First-principles data

formula; space group; case; functional; result
wurtzite aluminum nitride; -; defect pair of a vacant Al site and substitutional Zn on the Al site, charge -1, spin 3/2, about Cs symmetry, nucleus: N with 2 Al at 1.83 to 1.84 Å and 1 Zn at 1.97 Å, with the most spin; DD-PBE0 on HSE06 geometries; "isotropic ¹⁴N hyperfine coupling a 10.4 MHz; axial ¹⁴N hyperfine coupling b (A∥ = a + 2b) 11.9 MHz; quadrupole coupling eQVzz/h of ¹⁴N 5.24 MHz; net spin on the atom (in its Voronoi cell) 0.794 electrons"
wurtzite GaN; P63mc; Tc on Ga's site, charge +1, spin 1/2, about Cs symmetry, nucleus: N with 1 Tc at 1.92 Å and 3 Ga at 1.98 to 2.01 Å, 1.92 Å from the atom with the most spin; HSE06; "isotropic ¹⁴N hyperfine coupling a -1.91 MHz; axial ¹⁴N hyperfine coupling b (A∥ = a + 2b) 2.54 MHz; quadrupole coupling eQVzz/h of ¹⁴N 0.10 MHz; net spin on the atom (in its Voronoi cell) 0.041 electrons; net p spin on the atom (in its PAW sphere) 0.015 electrons"